## Hf2CN in P4/mmm, 1 + 1 superlattice
PET-MAD-S 1.6 (machine-learned potential) results
volume: 12.1 Å³ per atom

## Mn6InGaC2 in Fm-3m, #225, superlattice period 1 + 1
DFT-LDA results
net magnetic moment: 0.74 μB per atom